Computed values

## cleavage of the Si–O bond by aqueous F⁻ in the SiF₃-OSi(OH)₂F cluster model of SiO₂, 3 extra explicit H2O, [etchant] = 1 M, associative pathway
LC-ωPBE-D3(BJ)/SMD//B3LYP-D4 results
remark: this method missed its lab check
complexation free energy at 25 °C (reactant complex minus separated reactants): 14.7 kJ/mol
Gibbs free energy of the first intermediate (adduct) relative to the separated reactants at 25 °C: -42.5 kJ/mol
Gibbs energy of the Si–O bond-forming transition state (TS2) at 25 °C measured from the reactants at infinite separation: -16.0 kJ/mol
G(INT2, adduct) − G(separated reactants) at 25 °C: -34.7 kJ/mol
ΔG of TS3 vs. separated reactants (Si-O bond breaking, 2 H transfers, 25 °C): 1.0 kJ/mol
G(product complex) − G(separated reactants) at 25 °C: -30.8 kJ/mol

## InGaZnO₄ in the amorphous state, O atom (bonded to 2 In and 2 Zn; 2.70 Å from the defect) at an O vacancy (charge +2; the missing O was bonded to 2 In and 1 Zn; nearest metals Zn at 2.0 Å, In at 2.1 Å, In at 2.3 Å, Zn at 2.7 Å and Zn at 3.1 Å)
HSE06 on r2SCAN geometries results
remark: such values missed their lab check; a learned potential made the glass
C_Q(¹⁷O): -2.86 MHz

## methylated amorphous SiO2 (a model of SiOCH), with 2.8 Si-CH3 and 1.4 OH per nm², reaction O-[C3H9Si]* + Ru(dmpd)2 → O-Ru(dmpd)* + [C3H9Si]dmpd (Ru(dmpd)2 = bis(2,4-dimethylpentadienyl)ruthenium) at a full inhibitor layer of (dimethylamino)trimethylsilane (bound by SiMe3(NMe2) + H* → SiC3H9* + C2H7N; 0.7 per nm²), 1.45 nm² cell, gas at 10 Pa
transition-state theory on ωB97M-V//r2SCAN+rVV10 results
remark: not checked against measurements; from a constrained structure, not a true saddle; one patch of a glass that a learned potential made; the slab may have a lower form; with estimated vibrations
log k (base 10, k in s⁻¹) for the surface reaction from the adsorbed state at 250 °C: -14.1

## orthorhombic AuMg₂ [Pnma, no. 62], geometry optimized at the r²SCAN level, axis convention b < a < c
LAK + Boltzmann transport with a constant mean free path results
remark: the same calculation in r2SCAN missed its lab check; a component's sign depends on the scattering that is assumed
295 K ordinary Hall coeff. (low field, B along a, − for electrons, + for holes): 0.155 ×10⁻¹⁰ m³/C
ordinary low-field Hall coefficient R_H for B ∥ b at 295 K (negative for electrons): -0.275 ×10⁻¹⁰ m³/C
low-field ordinary Hall coefficient R_H at 295 K for B ∥ c: 1.24 ×10⁻¹⁰ m³/C
ordinary R_H at 295 K (low-field limit, directional average, negative if electron-like): 0.374 ×10⁻¹⁰ m³/C